Computed values

[MACE-MPA-0 (machine-learned potential)] SnHfSi2O8 (space group Pmmm): formation energy = -2.64 eV per atom
[DFT-PBEsol] FeMnP2 (space group Cm, no. 8): formation energy = -0.75 eV per atom
[SevenNet-0 (machine-learned potential)] ReNbSSe3 (space group P3m1, no. 156) (remark: doubtful: it includes the strain energy of another functional's geometry): formation energy = -0.48 eV per atom
[MACE-MPA-0 (machine-learned potential)] CrSi (space group Pm-3m): formation energy = -0.08 eV per atom; vs expt.: CrSi (P213): formation enthalpy = -15 kcal/mol (298 K)
[DFT-PBEsol] Ga2SeS, two-dimensional (2D) nanosheet: formation energy = -0.59 eV per atom
[TPSS] NiPdCo2Fe2 (space group P4/mmm, no. 123) (remark: doubtful: it includes the strain energy of another functional's geometry): formation energy = 0.03 eV per atom
[PET-OMAD-S (machine-learned potential)] Ga2AlSb3 (space group P3m1), P3m1 order with 33% unlike pairs: formation energy = -0.12 eV per atom
[PBE+D3(BJ)] AgH4AsO4 (space group P2/m, no. 10): formation energy = -0.72 eV per atom
[DFT (LDA)] AlGaSc2N4 (space group Cm, no. 8) (remark: doubtful: it includes the strain energy of another functional's geometry): formation energy = -1.77 eV per atom
[DFT-PBE] HfSi2N4 (space group I-42d, no. 122): formation energy = -1.09 eV per atom
[PET-OMAD-S (machine-learned potential)] Zn4CdTe5 (space group I-4m2, no. 119): formation energy = -0.39 eV per atom
[AM05] PtTiSi2 (space group Pmmm, no. 47): formation energy = -0.70 eV per atom
[DFT-PBEsol] Y2MnFePb2 (space group P-4m2): formation energy = -0.12 eV per atom
[DFT-PBE] La4P2O3 (space group P-6m2, no. 187): formation energy = -2.39 eV per atom
[DFT-r2SCAN] Ti2ZrTaN4 (space group C2/m, no. 12): formation energy = -1.70 eV per atom
[DFT-PBEsol] cubic lead zirconate (space group Pm-3m, no. 221) (remark: doubtful: it includes the strain energy of another functional's geometry): formation energy = -2.49 eV per atom
[MACE-MPA-0 (machine-learned potential)] Sb2AlP2As (space group P3m1, no. 156) (remark: doubtful: it relaxed to a cell whose proportions differ from the given one's by over 8%): formation energy = -0.08 eV per atom
[PET-MAD-S 1.6 (machine-learned potential)] In2BPSb2 (space group C2/m): formation energy = 0.20 eV per atom
[DFT (LDA)] Pb2Ga2Cd (space group Cmmm, no. 65) (remark: doubtful: it includes the strain energy of another functional's geometry): formation energy = 0.19 eV per atom
[DFT-PBEsol] NiFe3Na3O8 (space group R-3m, no. 166) (remark: doubtful): formation energy = -1.42 eV per atom
[DFT-r2SCAN] Cd5S3Se2 (space group R3m, no. 160) (remark: doubtful: it includes the strain energy of another functional's geometry): formation energy = -0.79 eV per atom
[DFT-PBE] GeNbCSn (space group P3m1): formation energy = 0.62 eV per atom
[DFT-PBE] Ga2BeP2S (space group P-6m2, no. 187): formation energy = -0.02 eV per atom
[DFT (LDA)] Pb3Si5 (space group C222): formation energy = 0.31 eV per atom